Simulation summary

| crystal | symmetry | method | remark | result |
|---|---|---|---|---|
| ScPd₅As | P4/mmm, tetragonal | r2SCAN | metallic, and in good metals electrons carry most of the heat | κ_e (Wiedemann–Franz, 300 K) 43 W/mK; B/G ratio 2.61; v_l 5.00 km s⁻¹; transverse speed of sound 2.52 km s⁻¹; mean sound velocity v_m 2.82 km s⁻¹; Debye temperature θ_D 333 K; minimal lattice thermal conductivity (k_min) 0.88 W/mK |
| Ni₃PtSi₂ | P4mm, tetragonal | r2SCAN | metallic, and in good metals electrons carry most of the heat | κ_e (Wiedemann–Franz, 300 K) 46 W/mK; B/G ratio 3.14; v_l 5.60 km s⁻¹; transverse speed of sound 2.65 km s⁻¹; mean sound velocity v_m 2.98 km s⁻¹; Debye temperature θ_D 388 K; minimal lattice thermal conductivity (k_min) 1.2 W/mK |
| Y₂Ir₃Si | R3̄m, rhombohedral | r2SCAN | metallic, and in good metals electrons carry most of the heat | κ_e (Wiedemann–Franz, 300 K) 21 W/mK; B/G ratio 2.47; v_l 4.81 km s⁻¹; transverse speed of sound 2.46 km s⁻¹; mean sound velocity v_m 2.76 km s⁻¹; Debye temperature θ_D 317 K; minimal lattice thermal conductivity (k_min) 0.81 W/mK |
| MgTi₅N₆ | C2/m, monoclinic | r2SCAN | metallic, and in good metals electrons carry most of the heat | κ_e (Wiedemann–Franz, 300 K) 29 W/mK; B/G ratio 1.37; v_l 10.3 km s⁻¹; transverse speed of sound 6.30 km s⁻¹; mean sound velocity v_m 6.96 km s⁻¹; Debye temperature θ_D 978 K; minimal lattice thermal conductivity (k_min) 2.8 W/mK |
| YScZn2Sn2 | P63/mmc | r2SCAN | metallic, and in good metals electrons carry most of the heat | κ_e (Wiedemann–Franz, 300 K) 27 W/mK; B/G ratio 1.53; v_l 4.56 km s⁻¹; transverse speed of sound 2.70 km s⁻¹; mean sound velocity v_m 2.99 km s⁻¹; Debye temperature θ_D 318 K; minimal lattice thermal conductivity (k_min) 0.71 W/mK |
| Ba2Pt | R-3m | r²SCAN+rVV10 | metallic, and in good metals electrons carry most of the heat | κ_e at 300 K (Wiedemann–Franz, r2SCAN) 33 W/mK; B/G ratio 2.37; v_l 2.04 km s⁻¹; transverse speed of sound 1.06 km s⁻¹; mean sound velocity v_m 1.18 km s⁻¹; Debye temperature θ_D 100 K; minimal lattice thermal conductivity (k_min) 0.18 W/mK |
| YAu2 | I4/mmm | r2SCAN | metallic, and in good metals electrons carry most of the heat | κ_e (Wiedemann–Franz, 300 K) 67 W/mK; B/G ratio 2.73; v_l 3.54 km s⁻¹; transverse speed of sound 1.75 km s⁻¹; mean sound velocity v_m 1.97 km s⁻¹; Debye temperature θ_D 213 K; minimal lattice thermal conductivity (k_min) 0.52 W/mK |
| Zr₂AlN | R3̄m, rhombohedral | r2SCAN | metallic, and in good metals electrons carry most of the heat | electronic contribution to the thermal conductivity (WF law, PBEsol, 300 K) 27 W/mK; B/G ratio 1.69; v_l 6.79 km s⁻¹; transverse speed of sound 3.91 km s⁻¹; mean sound velocity v_m 4.34 km s⁻¹; Debye temperature θ_D 508 K; minimal lattice thermal conductivity (k_min) 1.3 W/mK |
| TbGa3 | P63/mmc | r2SCAN | metallic, and in good metals electrons carry most of the heat | κ_e (Wiedemann–Franz, 300 K) 37 W/mK; B/G ratio 1.64; v_l 4.24 km s⁻¹; transverse speed of sound 2.46 km s⁻¹; mean sound velocity v_m 2.73 km s⁻¹; Debye temperature θ_D 304 K; minimal lattice thermal conductivity (k_min) 0.71 W/mK |
| Ti₆Sn₂Si | P6̄2m, hexagonal | r2SCAN | metallic, and in good metals electrons carry most of the heat | κ_e (Wiedemann–Franz, 300 K) 18 W/mK; B/G ratio 1.93; v_l 6.00 km s⁻¹; transverse speed of sound 3.32 km s⁻¹; mean sound velocity v_m 3.70 km s⁻¹; Debye temperature θ_D 421 K; minimal lattice thermal conductivity (k_min) 1.0 W/mK |
| ScRuRh2B | P4/mmm | r2SCAN | metallic, and in good metals electrons carry most of the heat | κ_e (Wiedemann–Franz, 300 K) 41 W/mK; B/G ratio 1.75; v_l 6.62 km s⁻¹; transverse speed of sound 3.77 km s⁻¹; mean sound velocity v_m 4.19 km s⁻¹; Debye temperature θ_D 521 K; minimal lattice thermal conductivity (k_min) 1.4 W/mK |
| Ti₃Ni₄Al₂ | P3̄m1, trigonal | r2SCAN | metallic, and in good metals electrons carry most of the heat | κ_e (Wiedemann–Franz, 300 K) 5.8 W/mK; B/G ratio 2.89; v_l 6.26 km s⁻¹; transverse speed of sound 3.04 km s⁻¹; mean sound velocity v_m 3.42 km s⁻¹; Debye temperature θ_D 434 K; minimal lattice thermal conductivity (k_min) 1.2 W/mK |
| Zr₅O₂ | C2/c, monoclinic | r2SCAN | metallic, and in good metals electrons carry most of the heat | κ_e (Wiedemann–Franz, 300 K) 9.2 W/mK; B/G ratio 1.92; v_l 6.14 km s⁻¹; transverse speed of sound 3.41 km s⁻¹; mean sound velocity v_m 3.80 km s⁻¹; Debye temperature θ_D 439 K; minimal lattice thermal conductivity (k_min) 1.1 W/mK |
| Nb₂CuSi₂ | Immm, orthorhombic | r2SCAN | metallic, and in good metals electrons carry most of the heat | κ_e (Wiedemann–Franz, 300 K) 31 W/mK; B/G ratio 1.77; v_l 7.04 km s⁻¹; transverse speed of sound 3.99 km s⁻¹; mean sound velocity v_m 4.44 km s⁻¹; Debye temperature θ_D 542 K; minimal lattice thermal conductivity (k_min) 1.4 W/mK |
| SrSn | Cmcm | r2SCAN | metallic, and in good metals electrons carry most of the heat | κ_e (Wiedemann–Franz, 300 K) 16 W/mK; B/G ratio 1.54; v_l 3.70 km s⁻¹; transverse speed of sound 2.19 km s⁻¹; mean sound velocity v_m 2.42 km s⁻¹; Debye temperature θ_D 221 K; minimal lattice thermal conductivity (k_min) 0.42 W/mK |
| YRh₂Sn | I4/mmm, tetragonal | r2SCAN | metallic, and in good metals electrons carry most of the heat | κ_e (Wiedemann–Franz, 300 K) 43 W/mK; B/G ratio 2.52; v_l 4.89 km s⁻¹; transverse speed of sound 2.49 km s⁻¹; mean sound velocity v_m 2.79 km s⁻¹; Debye temperature θ_D 317 K; minimal lattice thermal conductivity (k_min) 0.80 W/mK |